- monoclinic hafnium dioxide, pair made of an O vacancy and an O vacancy, charge +1, spin 1/2, on the O site with 4 Hf at a mean 2.20 Å and the O site with 3 Hf at a mean 2.08 Å, about C1 symmetry, nucleus: O with 3 Hf at 2.05 to 2.10 Å, 3.64 Å from the atom with the most spin: r²SCAN on HSE06 geometries (remark: in a test radical the isotropic part was over 25% off the all-electron value) a_iso(¹⁷O) -8.97 MHz, ¹⁷O axial hyperfine parameter b with A∥ = a + 2b -2.78 MHz
- monoclinic indium gallium zinc oxide (P2/m, monoclinic), pair made of a N dopant on an O site and an O vacancy, Ga and Zn ordered in rows, charge 0, spin 1/2, on the O site with 2 Ga and 2 Zn at a mean 1.99 Å and the O site with 2 Ga and 2 Zn at a mean 2.03 Å, about C1 symmetry, nucleus: O with 1 Ga at 1.93 Å and 3 In at 2.22 to 2.23 Å, 1.93 Å from the atom with the most spin: PBEsol on HSE06 geometries (remark: this charge is never the stable one) a_iso(¹⁷O) -66.3 MHz, ¹⁷O axial hyperfine parameter b with A∥ = a + 2b -7.32 MHz, nuclear quadrupole coupling constant of ¹⁷O -2.87 MHz, N↑ − N↓ in the atom's Voronoi cell 0.061 electrons
- anatase TiO2 (I41/amd), Fe on Ti's site, charge +1, spin 3/2, about D2d symmetry, nucleus: O with 3 Ti at 1.88 to 1.99 Å, 4.21 Å from the atom with the most spin, mean of 4 alike: HSE (remark: a lower, rearranged state exists) a_iso(¹⁷O) 0.21 MHz, ¹⁷O axial hyperfine parameter b with A∥ = a + 2b 0.34 MHz, nuclear quadrupole coupling constant of ¹⁷O -1.59 MHz, η 0.62, N↑ − N↓ in the atom's Voronoi cell -0.006 electrons, site-projected net spin of p character (PAW sphere) -0.006 electrons
- θ-Al2O3 (C2/m), vacancy of Al next to a vacancy of O, charge +2, spin 3/2, on the Al site with 4 O at a mean 1.77 Å and the O site with 3 Al at a mean 1.83 Å, about Cs symmetry, nucleus: O with 3 Al at 1.75 to 1.85 Å, 2.65 Å from the atom with the most spin, mean of 2 alike: r²SCAN on HSE06 geometries (remark: the ground state is unsure; in a test radical the isotropic part was over 25% off the all-electron value) a_iso(¹⁷O) -3.11 MHz, ¹⁷O axial hyperfine parameter b with A∥ = a + 2b -2.20 MHz
- zinc monoxide, Au dopant on a Zn site, charge 0, spin 1/2, about Cs symmetry, nucleus: O with 3 Zn at 1.94 to 2.02 Å and 1 Au at 2.04 Å, 2.04 Å from the atom with the most spin, mean of 2 alike: HSE a_iso(¹⁷O) -11.3 MHz, ¹⁷O axial hyperfine parameter b with A∥ = a + 2b -15.9 MHz, nuclear quadrupole coupling constant of ¹⁷O -3.42 MHz, η 0.35, N↑ − N↓ in the atom's Voronoi cell 0.089 electrons, s-projected spin magnetization within the atom's PAW sphere 0.002 electrons
- quartz (silicon(IV) oxide) (P3_221, trigonal), Fe interstitial defect, charge +1, spin 3/2, about C2 symmetry, nucleus: O with 2 Si at 1.61 to 1.63 Å, 2.95 Å from the atom with the most spin, mean of 2 alike: r²SCAN on HSE06 geometries (remark: in a test radical the isotropic part was over 25% off the all-electron value) a_iso(¹⁷O) 1.40 MHz, ¹⁷O axial hyperfine parameter b with A∥ = a + 2b -0.44 MHz
- bixbyite indium sesquioxide (Ia-3, cubic), pair made of a C dopant on an O site and an O vacancy, charge +1, spin 1/2, about C1 symmetry, nucleus: O with 4 In at 2.12 to 2.26 Å, 2.92 Å from the atom with the most spin: DD-PBE0 on HSE06 geometries (remark: this charge is never the stable one) a_iso(¹⁷O) -26.6 MHz, ¹⁷O axial hyperfine parameter b with A∥ = a + 2b -8.78 MHz, nuclear quadrupole coupling constant of ¹⁷O 1.86 MHz, N↑ − N↓ in the atom's Voronoi cell 0.049 electrons
- 4H-SiC (P63mc), O on C's site next to a vacancy of Si, 4H polytype, charge +1, spin 3/2, on the hexagonal site of C and the quasi-cubic site of Si, about Cs symmetry, nucleus: O with 3 Si at 1.84 Å, part of the defect, 3.52 Å from the atom with the most spin: HSE (remark: a state with opposed spins is lower; not HSE06's ground state) a_iso(¹⁷O) -0.98 MHz, ¹⁷O axial hyperfine parameter b with A∥ = a + 2b -0.70 MHz, nuclear quadrupole coupling constant of ¹⁷O 6.42 MHz, η 0.04, N↑ − N↓ in the atom's Voronoi cell 0.020 electrons, site-projected net spin of p character (PAW sphere) 0.010 electrons
- monoclinic zirconium oxide, Cl dopant on an O site, charge 0, spin 1/2, on the O site with 3 Zr at a mean 2.09 Å, about C1 symmetry, nucleus: O with 4 Zr at 2.15 to 2.28 Å, 3.77 Å from the atom with the most spin: HSE a_iso(¹⁷O) -0.64 MHz, ¹⁷O axial hyperfine parameter b with A∥ = a + 2b -2.35 MHz, nuclear quadrupole coupling constant of ¹⁷O -0.49 MHz, η 0.81, N↑ − N↓ in the atom's Voronoi cell 0.023 electrons, site-projected net spin of p character (PAW sphere) 0.008 electrons
- hexagonal lanthanum(III) oxide, La vacancy, charge 0, spin 1/2, about C1 symmetry, nucleus: O with 1 O at 1.33 Å and 5 La at 2.78 to 2.91 Å, 1.33 Å from the atom with the most spin: r²SCAN on HSE06 geometries (remark: a lower, rearranged state exists; the state is in doubt; in a test radical the isotropic part was over 25% off the all-electron value) a_iso(¹⁷O) -49.8 MHz, ¹⁷O axial hyperfine parameter b with A∥ = a + 2b -64.7 MHz
- bixbyite yttrium(III) oxide, Y vacancy, charge 0, spin 1/2, on the Y site with 6 O at a mean 2.28 Å, about C2 symmetry, nucleus: O with 1 O at 1.32 Å and 2 Y at 2.57 to 2.61 Å, with the most spin, mean of 2 alike: HSE a_iso(¹⁷O) -46.9 MHz, ¹⁷O axial hyperfine parameter b with A∥ = a + 2b -84.2 MHz, N↑ − N↓ in the atom's Voronoi cell 0.481 electrons, s-projected spin magnetization within the atom's PAW sphere 0.009 electrons, site-projected net spin of p character (PAW sphere) 0.397 electrons
- MgO (Fm-3m), P on O's site, charge +2, spin 1/2, about C2 symmetry, nucleus: O with 1 P at 1.74 Å and 4 Mg at 2.07 to 2.26 Å, 1.74 Å from the atom with the most spin: HSE (remark: this charge is never the stable one) a_iso(¹⁷O) -2.53 MHz, ¹⁷O axial hyperfine parameter b with A∥ = a + 2b -7.69 MHz, nuclear quadrupole coupling constant of ¹⁷O -8.84 MHz, η 0.02, N↑ − N↓ in the atom's Voronoi cell 0.041 electrons, s-projected spin magnetization within the atom's PAW sphere 0.001 electrons
- monoclinic gallia, Ga vacancy, charge -2, spin 1/2, on the Ga site with 4 O at a mean 1.84 Å, about Cs symmetry, nucleus: O with 4 Ga at 1.87 to 2.10 Å, 2.72 Å from the atom with the most spin, mean of 2 alike: r²SCAN on HSE06 geometries (remark: the state is in doubt; in a test radical the isotropic part was over 25% off the all-electron value) a_iso(¹⁷O) -5.24 MHz, ¹⁷O axial hyperfine parameter b with A∥ = a + 2b -6.20 MHz
- tetragonal germanium oxide, Ge vacancy, charge -2, spin 1, about Ci symmetry, nucleus: O with 2 Ge at 1.90 Å, with the most spin, mean of 2 alike: DD-PBE0 on HSE06 geometries a_iso(¹⁷O) -28.0 MHz, ¹⁷O axial hyperfine parameter b with A∥ = a + 2b -66.5 MHz, N↑ − N↓ in the atom's Voronoi cell 0.880 electrons
- tetragonal hafnium(IV) silicate (I4_1/amd, tetragonal), Hf vacancy, charge -1, spin 1/2, about C1 symmetry, nucleus: O with 1 Si at 1.69 Å and 1 Hf at 2.36 Å, with the most spin: HSE (remark: this charge is never the stable one) a_iso(¹⁷O) -40.8 MHz, ¹⁷O axial hyperfine parameter b with A∥ = a + 2b -130 MHz, nuclear quadrupole coupling constant of ¹⁷O -14.7 MHz, η 0.37, N↑ − N↓ in the atom's Voronoi cell 0.882 electrons, s-projected spin magnetization within the atom's PAW sphere 0.011 electrons
- monoclinic hafnium zirconate (Pc, monoclinic), pair made of a C dopant on an O site and a H interstitial defect, polar orthorhombic phase, Hf and Zr in alternate (001) planes, charge 0, spin 1/2, on the O site with 2 Hf and 1 Zr at a mean 2.11 Å, about C1 symmetry, nucleus: O with 2 Zr at 2.03 to 2.14 Å and 1 Hf at 2.18 Å, 2.76 Å from the atom with the most spin: HSE (remark: this charge is never the stable one) a_iso(¹⁷O) -13.0 MHz, ¹⁷O axial hyperfine parameter b with A∥ = a + 2b -6.58 MHz, nuclear quadrupole coupling constant of ¹⁷O 1.41 MHz, η 0.89, N↑ − N↓ in the atom's Voronoi cell 0.043 electrons, s-projected spin magnetization within the atom's PAW sphere 0.002 electrons